Simulation summary

- amorphous InGaZnO4 (cooled at 3 K/ps), In atom (neighbours O at 2.07, 2.08, 2.21, 2.27, 2.31 and 2.37 Å; nearest metal Zn at 3.06 Å; 4.49 Å from the defect) at an O vacancy (charge +1; the missing O was bonded to 1 In, 1 Ga and 1 Zn; nearest metals Ga at 1.6 Å, Zn at 1.8 Å, In at 2.0 Å, Zn at 3.4 Å and In at 3.4 Å): DFT-r2SCAN (remark: not checked against measurements; a learned potential made the glass; this method's Ga and In couplings were 30 to 70% too small in two measured radicals; the isotropic part lacks core polarization; this form is never the stable one in HSE06) a$_{iso}$(¹¹⁵In) 147 MHz, principal value of A(¹¹⁵In) with the smallest magnitude 143 MHz, ¹¹⁵In hyperfine interaction along the principal axis of second-strongest coupling 144 MHz, largest-magnitude principal value of the ¹¹⁵In hyperfine tensor 155 MHz